Calculated properties

## ordered Hg0.4Zn0.6S (R3m, #160)
PBEsol results
mean atomic volume: 22 Å3/atom